Relaxed structures from a DFT study of SiH3(NiPr2) adsorbed on amorphous HfO2 with 6.7 F per nm²

They can include metastable forms and reference structures, such as a clean host or a free molecule. Learned potentials proposed many of the starting structures, and made any amorphous part.

A slab (C6F8H23Hf28NO55Si), relaxed in r2SCAN+rVV10 with the first 49 atoms held:
122
Lattice="11.0452 0 0 -0.3012 10.8186 0 0 0 34" pbc="T T F"
H 3.936 6.808 5
O 4.146 7.473 5.655
H 0.503 1.544 6.021
H 2.618 3.776 6.006
O 1.034 0.885 6.479
O 1.971 3.436 6.627
H 6.892 8.544 6.691
O 1.544 9.102 6.869
O 9.528 8.735 7.066
Hf 3.057 7.979 7.209
H 4.377 10.627 7.22
O 2.018 6.307 7.3
O 4.565 9.685 7.311
O 6.901 8.257 7.61
Hf -0.088 9.996 7.559
O 10.165 4.413 7.75
Hf 2.333 1.742 7.914
O 4.261 1.958 7.916
Hf 1.026 4.792 7.981
H 6.879 6.044 7.958
O 9.872 0.572 8.287
O 6.962 5.309 8.578
O 7.571 2.533 8.751
Hf 8.725 8.243 8.782
O 1.72 0.124 8.932
Hf 5.617 9.168 9.042
O 1.548 3.061 9.13
Hf 8.717 4.309 9.109
O 3.958 7.954 9.117
Hf 5.618 2.347 9.356
O 9.403 6.454 9.389
O 10.53 9.066 9.431
O 5.564 0.263 9.567
Hf 8.797 1.012 9.78
O 7.66 9.826 9.836
O 0.983 5.385 9.872
O 5.046 4.194 9.951
O 6.887 7.56 9.973
O 9.74 2.813 10.215
Hf 6.206 5.764 10.69
O 1.466 8.172 10.661
Hf 0.733 10.249 10.7
Hf -0.152 6.857 10.828
Hf 0.517 3.438 10.92
O 7.726 4.499 10.956
O 4.279 2.079 11.061
O 6.846 1.814 11.203
Hf 3.387 7.977 11.179
O 5.192 9.052 11.168
O 9.944 0.183 11.26
O 0.979 1.493 11.348
O 4.185 6.145 11.366
Hf 5.183 0.317 11.646
O 10.292 5.046 11.606
O 2.761 10.172 11.562
Hf 4.037 3.957 11.813
O 9.401 8.118 11.819
Hf 7.382 8.726 11.759
O 2.053 4.104 12.186
O 6.856 6.845 12.389
Hf 7.386 3.179 12.613
O 6.698 10.464 12.573
O 5.778 4.393 12.662
O 0.407 9.891 12.727
O 0.4 6.853 12.934
Hf 10.723 1.062 12.979
O -0.041 3.147 13.214
O 2.968 8.098 13.241
O 8.795 1.785 13.334
O 4.358 0.213 13.49
O 3.799 2.766 13.557
Hf 10.301 5.122 13.589
Hf 2.213 10.113 13.734
O 8.312 4.727 13.753
Hf 10.121 8.602 13.766
O 7.883 8.645 13.933
O 1.511 1.187 14.034
O 6.44 1.933 14.103
Hf 1.916 3.299 14.121
Hf 7.495 6.599 14.237
Hf 7.808 0.259 14.278
O 9.53 10.512 14.333
O 3.307 5.198 14.394
Hf 1.901 6.859 14.405
O 9.49 6.801 14.632
O 0.85 5.018 14.84
F 5.486 7.138 14.772
Hf 4.616 1.597 14.925
O 0.934 8.605 14.876
F 5.813 10.612 15.373
H 10.098 2.382 15.464
F 3.026 10.806 15.625
F 5.186 3.575 15.779
Hf 4.633 5.537 15.784
F 2.855 2.626 15.876
H 7.703 2.839 15.945
F 6.792 5.581 15.93
F 3.158 7.077 16.07
H 9.79 3.968 16.189
H 8.267 9.244 16.331
C 9.777 2.89 16.372
H 10.165 0.449 16.657
N 8.154 0.992 16.815
C 8.357 2.508 16.757
H 5.537 1.438 17.112
H 10.509 2.701 17.158
H 9.756 9.011 17.247
C 8.795 9.529 17.244
C 9.345 0.216 17.338
F 4.287 5.345 17.647
Si 6.64 0.592 17.68
H 6.012 9.981 17.687
H 8.152 4.346 17.824
C 7.927 3.293 17.999
H 8.213 9.157 18.09
H 6.852 3.237 18.177
C 9.781 0.554 18.762
H 10.089 1.591 18.877
H 8.446 2.976 18.903
H 10.336 10.746 19.021
H 6.709 1.035 19.092
H 8.99 0.349 19.486

A slab (C6F8H23Hf28NO55Si), relaxed in r2SCAN+rVV10 with the first 49 atoms held:
122
Lattice="11.0452 0 0 -0.3012 10.8186 0 0 0 34" pbc="T T F"
H 3.936 6.808 5
O 4.146 7.473 5.655
H 0.503 1.544 6.021
H 2.618 3.776 6.006
O 1.034 0.885 6.479
O 1.971 3.436 6.627
H 6.892 8.544 6.691
O 1.544 9.102 6.869
O 9.528 8.735 7.066
Hf 3.057 7.979 7.209
H 4.377 10.627 7.22
O 2.018 6.307 7.3
O 4.565 9.685 7.311
O 6.901 8.257 7.61
Hf -0.088 9.996 7.559
O 10.165 4.413 7.75
Hf 2.333 1.742 7.914
O 4.261 1.958 7.916
Hf 1.026 4.792 7.981
H 6.879 6.044 7.958
O 9.872 0.572 8.287
O 6.962 5.309 8.578
O 7.571 2.533 8.751
Hf 8.725 8.243 8.782
O 1.72 0.124 8.932
Hf 5.617 9.168 9.042
O 1.548 3.061 9.13
Hf 8.717 4.309 9.109
O 3.958 7.954 9.117
Hf 5.618 2.347 9.356
O 9.403 6.454 9.389
O 10.53 9.066 9.431
O 5.564 0.263 9.567
Hf 8.797 1.012 9.78
O 7.66 9.826 9.836
O 0.983 5.385 9.872
O 5.046 4.194 9.951
O 6.887 7.56 9.973
O 9.74 2.813 10.215
Hf 6.206 5.764 10.69
O 1.466 8.172 10.661
Hf 0.733 10.249 10.7
Hf -0.152 6.857 10.828
Hf 0.517 3.438 10.92
O 7.726 4.499 10.956
O 4.279 2.079 11.061
O 6.846 1.814 11.203
Hf 3.387 7.977 11.179
O 5.192 9.052 11.168
O 9.944 0.183 11.26
O 0.98 1.493 11.348
O 4.185 6.145 11.366
Hf 5.183 0.317 11.647
O 10.292 5.046 11.606
O 2.761 10.172 11.562
Hf 4.037 3.957 11.813
O 9.401 8.118 11.819
Hf 7.382 8.726 11.759
O 2.053 4.104 12.186
O 6.856 6.846 12.389
Hf 7.386 3.179 12.613
O 6.699 10.464 12.573
O 5.778 4.394 12.662
O 0.408 9.891 12.727
O 0.4 6.853 12.934
Hf 10.723 1.062 12.979
O -0.041 3.147 13.214
O 2.968 8.098 13.241
O 8.795 1.786 13.333
O 4.359 0.212 13.49
O 3.799 2.765 13.557
Hf 10.301 5.122 13.589
Hf 2.213 10.113 13.734
O 8.311 4.727 13.753
Hf 10.121 8.602 13.766
O 7.883 8.645 13.933
O 1.512 1.187 14.034
O 6.44 1.934 14.102
Hf 1.916 3.299 14.121
Hf 7.495 6.599 14.237
Hf 7.808 0.26 14.278
O 9.53 10.512 14.332
O 3.307 5.197 14.393
Hf 1.901 6.859 14.405
O 9.49 6.801 14.632
O 0.85 5.018 14.839
F 5.486 7.138 14.771
Hf 4.616 1.597 14.925
O 0.934 8.605 14.876
F 5.815 10.615 15.374
H 10.093 2.399 15.461
F 3.026 10.806 15.625
F 5.186 3.575 15.778
Hf 4.633 5.536 15.783
F 2.856 2.626 15.876
H 7.694 2.846 15.944
F 6.792 5.581 15.931
F 3.158 7.076 16.07
H 9.776 3.985 16.181
H 8.282 9.255 16.337
C 9.769 2.908 16.368
H 10.17 0.47 16.653
N 8.157 1.002 16.814
C 8.351 2.519 16.755
H 5.539 1.436 17.117
H 10.502 2.725 17.154
H 9.777 9.033 17.247
C 8.812 9.546 17.247
C 9.354 0.234 17.337
F 4.287 5.343 17.646
Si 6.647 0.595 17.682
H 6.025 9.982 17.689
H 8.139 4.356 17.822
C 7.919 3.302 17.997
H 8.237 9.172 18.096
H 6.845 3.241 18.177
C 9.792 0.578 18.758
H 10.094 1.617 18.87
H 8.441 2.988 18.901
H 10.352 10.776 19.015
H 6.717 1.038 19.095
H 9.005 0.37 19.485

A slab (C6F8H23Hf28NO55Si), relaxed in r2SCAN+rVV10 with the first 49 atoms held:
122
Lattice="11.0452 0 0 -0.3012 10.8186 0 0 0 34" pbc="T T F"
H 3.936 6.808 5
O 4.146 7.473 5.655
H 0.503 1.544 6.021
H 2.618 3.776 6.006
O 1.034 0.885 6.479
O 1.971 3.436 6.627
H 6.892 8.544 6.691
O 1.544 9.102 6.869
O 9.528 8.735 7.066
Hf 3.057 7.979 7.209
H 4.377 10.627 7.22
O 2.018 6.307 7.3
O 4.565 9.685 7.311
O 6.901 8.257 7.61
Hf -0.088 9.996 7.559
O 10.165 4.413 7.75
Hf 2.333 1.742 7.914
O 4.261 1.958 7.916
Hf 1.026 4.792 7.981
H 6.879 6.044 7.958
O 9.872 0.572 8.287
O 6.962 5.309 8.578
O 7.571 2.533 8.751
Hf 8.725 8.243 8.782
O 1.72 0.124 8.932
Hf 5.617 9.168 9.042
O 1.548 3.061 9.13
Hf 8.717 4.309 9.109
O 3.958 7.954 9.117
Hf 5.618 2.347 9.356
O 9.403 6.454 9.389
O 10.53 9.066 9.431
O 5.564 0.263 9.567
Hf 8.797 1.012 9.78
O 7.66 9.826 9.836
O 0.983 5.385 9.872
O 5.046 4.194 9.951
O 6.887 7.56 9.973
O 9.74 2.813 10.215
Hf 6.206 5.764 10.69
O 1.466 8.172 10.661
Hf 0.733 10.249 10.7
Hf -0.152 6.857 10.828
Hf 0.517 3.438 10.92
O 7.726 4.499 10.956
O 4.279 2.079 11.061
O 6.846 1.814 11.203
Hf 3.387 7.977 11.179
O 5.192 9.052 11.168
O 9.947 0.189 11.25
O 0.983 1.496 11.346
O 4.178 6.144 11.36
O 10.29 5.043 11.601
O 2.761 10.176 11.572
Hf 5.191 0.326 11.657
Hf 4.031 3.961 11.809
O 9.392 8.113 11.832
Hf 7.38 8.718 11.774
O 2.043 4.111 12.187
O 6.848 6.842 12.392
Hf 7.379 3.185 12.609
O 6.699 10.452 12.618
O 5.769 4.405 12.657
O 0.404 9.874 12.724
O 0.399 6.843 12.935
Hf 10.719 1.062 12.968
O -0.053 3.138 13.225
O 2.975 8.079 13.238
O 8.786 1.798 13.369
O 4.388 0.156 13.516
O 3.781 2.747 13.535
Hf 10.292 5.116 13.586
Hf 2.209 10.092 13.729
O 8.306 4.714 13.751
Hf 10.108 8.582 13.786
O 1.505 1.174 14.024
O 6.396 1.947 14.011
O 7.862 8.614 13.964
Hf 1.903 3.289 14.114
Hf 7.479 6.582 14.243
O 9.495 10.505 14.242
Hf 7.786 0.302 14.305
O 3.304 5.162 14.398
Hf 1.905 6.838 14.396
O 9.48 6.771 14.619
O 0.836 5 14.847
F 5.465 7.108 14.786
Hf 4.592 1.592 14.912
O 0.957 8.588 14.867
F 6.137 0.158 15.629
F 3.004 10.81 15.626
H 9.903 1.942 15.788
F 5.171 3.505 15.83
Hf 4.623 5.493 15.797
F 2.835 2.612 15.868
F 6.765 5.541 15.927
H 7.548 2.739 15.975
F 3.156 7.043 16.069
H 9.574 8.857 16.207
H 0.092 10.774 16.264
H 8.705 3.903 16.586
N 8.883 0.467 16.822
C 9.405 1.888 16.766
C 8.283 2.912 16.761
H 6.956 9.201 16.782
Si 9.955 10.141 16.859
H 10.918 3.22 17.495
H 6.968 0.774 17.602
H 7.758 2.952 17.717
F 4.252 5.309 17.652
C 10.468 2.272 17.801
C 7.147 9.528 17.806
C 7.843 0.183 17.873
H 0.235 1.547 17.866
H 7.917 8.888 18.246
H 10.268 9.766 18.262
H 6.23 9.371 18.374
H 10.05 2.413 18.796
C 8.217 0.545 19.31
H 8.272 1.621 19.466
H 9.165 0.1 19.614
H 7.44 0.161 19.975

A slab (C6F8H23Hf28NO55Si), relaxed in r2SCAN+rVV10 with the first 49 atoms held:
122
Lattice="11.0452 0 0 -0.3012 10.8186 0 0 0 34" pbc="T T F"
H 3.936 6.808 5
O 4.146 7.473 5.655
H 0.503 1.544 6.021
H 2.618 3.776 6.006
O 1.034 0.885 6.479
O 1.971 3.436 6.627
H 6.892 8.544 6.691
O 1.544 9.102 6.869
O 9.528 8.735 7.066
Hf 3.057 7.979 7.209
H 4.377 10.627 7.22
O 2.018 6.307 7.3
O 4.565 9.685 7.311
O 6.901 8.257 7.61
Hf -0.088 9.996 7.559
O 10.165 4.413 7.75
Hf 2.333 1.742 7.914
O 4.261 1.958 7.916
Hf 1.026 4.792 7.981
H 6.879 6.044 7.958
O 9.872 0.572 8.287
O 6.962 5.309 8.578
O 7.571 2.533 8.751
Hf 8.725 8.243 8.782
O 1.72 0.124 8.932
Hf 5.617 9.168 9.042
O 1.548 3.061 9.13
Hf 8.717 4.309 9.109
O 3.958 7.954 9.117
Hf 5.618 2.347 9.356
O 9.403 6.454 9.389
O 10.53 9.066 9.431
O 5.564 0.263 9.567
Hf 8.797 1.012 9.78
O 7.66 9.826 9.836
O 0.983 5.385 9.872
O 5.046 4.194 9.951
O 6.887 7.56 9.973
O 9.74 2.813 10.215
Hf 6.206 5.764 10.69
O 1.466 8.172 10.661
Hf 0.733 10.249 10.7
Hf -0.152 6.857 10.828
Hf 0.517 3.438 10.92
O 7.726 4.499 10.956
O 4.279 2.079 11.061
O 6.846 1.814 11.203
Hf 3.387 7.977 11.179
O 5.192 9.052 11.168
O 9.953 0.181 11.258
O 0.981 1.493 11.35
O 4.182 6.146 11.361
O 10.293 5.045 11.606
O 2.765 10.185 11.582
Hf 5.175 0.325 11.652
Hf 4.038 3.958 11.816
O 9.401 8.119 11.826
Hf 7.383 8.712 11.757
O 2.054 4.1 12.189
O 6.862 6.837 12.39
Hf 7.389 3.187 12.602
O 6.699 10.458 12.554
O 5.776 4.407 12.658
O 0.405 9.885 12.732
O 0.403 6.85 12.934
Hf 10.73 1.059 12.986
O -0.038 3.142 13.218
O 2.978 8.081 13.236
O 8.797 1.781 13.298
O 4.423 0.134 13.537
O 3.797 2.734 13.545
Hf 10.304 5.122 13.592
Hf 2.222 10.101 13.742
O 8.319 4.722 13.759
Hf 10.113 8.604 13.773
O 7.865 8.643 13.94
O 1.532 1.167 14.024
O 6.409 1.932 13.992
Hf 1.915 3.287 14.124
Hf 7.785 0.283 14.228
Hf 7.492 6.59 14.245
O 9.506 10.514 14.338
O 3.315 5.159 14.389
Hf 1.912 6.844 14.399
O 9.489 6.803 14.623
O 0.851 5.011 14.842
F 5.477 7.106 14.776
Hf 4.63 1.592 14.919
O 0.958 8.601 14.87
F 3.033 10.817 15.638
F 6.281 0.136 15.675
H 10.633 2.216 15.761
F 5.208 3.503 15.815
Hf 4.639 5.484 15.786
F 2.863 2.616 15.872
F 6.781 5.542 15.918
H 8.391 1.476 16.024
F 3.169 7.046 16.06
H -0.062 10.736 16.412
Si 9.613 1.94 16.802
H 9.001 9.304 16.822
H 10.517 8.392 17.003
H 9.139 3.192 17.432
C 9.91 9.196 17.423
C 10.708 10.499 17.445
F 4.243 5.293 17.633
H 1.566 9.556 17.793
N 10.196 0.817 17.924
H 1.838 0.461 18.18
C 0.962 10.354 18.228
H 9.606 8.889 18.427
H 7.469 10.691 18.722
H 7.72 1.628 18.945
C 8.147 0.697 19.33
C 9.673 0.744 19.303
H 0.777 10.108 19.277
H 9.742 10.623 19.721
H 9.869 2.848 19.788
H 0.263 1.887 20.143
C 10.218 1.882 20.16
H 7.779 0.571 20.35
H 9.884 1.782 21.195

A slab (C6F8H23Hf28NO55Si), relaxed in r2SCAN+rVV10 with the first 49 atoms held:
122
Lattice="11.0452 0 0 -0.3012 10.8186 0 0 0 34" pbc="T T F"
H 3.936 6.808 5
O 4.146 7.473 5.655
H 0.503 1.544 6.021
H 2.618 3.776 6.006
O 1.034 0.885 6.479
O 1.971 3.436 6.627
H 6.892 8.544 6.691
O 1.544 9.102 6.869
O 9.528 8.735 7.066
Hf 3.057 7.979 7.209
H 4.377 10.627 7.22
O 2.018 6.307 7.3
O 4.565 9.685 7.311
O 6.901 8.257 7.61
Hf -0.088 9.996 7.559
O 10.165 4.413 7.75
Hf 2.333 1.742 7.914
O 4.261 1.958 7.916
Hf 1.026 4.792 7.981
H 6.879 6.044 7.958
O 9.872 0.572 8.287
O 6.962 5.309 8.578
O 7.571 2.533 8.751
Hf 8.725 8.243 8.782
O 1.72 0.124 8.932
Hf 5.617 9.168 9.042
O 1.548 3.061 9.13
Hf 8.717 4.309 9.109
O 3.958 7.954 9.117
Hf 5.618 2.347 9.356
O 9.403 6.454 9.389
O 10.53 9.066 9.431
O 5.564 0.263 9.567
Hf 8.797 1.012 9.78
O 7.66 9.826 9.836
O 0.983 5.385 9.872
O 5.046 4.194 9.951
O 6.887 7.56 9.973
O 9.74 2.813 10.215
Hf 6.206 5.764 10.69
O 1.466 8.172 10.661
Hf 0.733 10.249 10.7
Hf -0.152 6.857 10.828
Hf 0.517 3.438 10.92
O 7.726 4.499 10.956
O 4.279 2.079 11.061
O 6.846 1.814 11.203
Hf 3.387 7.977 11.179
O 5.192 9.052 11.168
O 9.947 0.181 11.264
O 0.979 1.49 11.345
O 4.176 6.144 11.355
O 10.305 5.043 11.621
O 2.769 10.188 11.585
Hf 5.168 0.322 11.652
Hf 4.038 3.96 11.811
O 9.4 8.113 11.826
Hf 7.385 8.718 11.754
O 2.057 4.096 12.186
O 6.826 6.861 12.389
Hf 7.387 3.189 12.598
O 6.703 10.466 12.555
O 5.774 4.406 12.652
O 0.41 9.883 12.732
O 0.396 6.848 12.946
Hf 10.74 1.054 12.988
O -0.027 3.136 13.227
O 2.979 8.079 13.237
O 8.81 1.796 13.319
O 4.438 0.127 13.545
O 3.808 2.733 13.546
Hf 10.295 5.113 13.614
O 8.288 4.78 13.678
Hf 10.121 8.601 13.777
Hf 2.226 10.103 13.751
O 7.871 8.654 13.931
O 1.549 1.167 14.013
O 6.421 1.937 14.002
Hf 1.923 3.292 14.119
Hf 7.797 0.281 14.224
Hf 7.486 6.607 14.233
O 9.514 10.514 14.345
O 3.328 5.158 14.381
Hf 1.909 6.846 14.404
O 9.484 6.806 14.644
O 0.868 5.013 14.845
F 5.48 7.119 14.806
Hf 4.638 1.596 14.919
O 0.959 8.601 14.871
H 9.387 3.706 15.489
F 3.35 0.009 15.644
F 6.34 0.157 15.7
F 5.217 3.498 15.832
Hf 4.642 5.483 15.784
F 2.869 2.627 15.872
F 6.788 5.518 15.889
H 8.565 1.591 16.134
H 10.956 1.971 16.114
F 3.165 7.02 16.075
Si 9.654 2.598 16.447
H 7.663 3.754 17.53
H 1.287 3.505 17.642
F 4.291 5.288 17.646
H 9.071 5.774 17.661
N 9.564 3.123 18.049
H 0.497 4.975 18.233
C 8.338 3.869 18.39
H 0.472 1.206 18.458
C 0.817 3.97 18.513
C 8.599 5.363 18.556
H 7.661 5.894 18.73
C 10.685 3.131 19.006
C 0.079 1.71 19.345
H 1.587 4.056 19.283
H 7.422 2.212 19.441
H 9.256 5.555 19.408
C 7.621 3.273 19.598
H 10.287 1.127 19.731
H 6.671 3.785 19.76
H 10.298 3.591 19.92
H 0.874 1.721 20.094
H 8.216 3.38 20.508
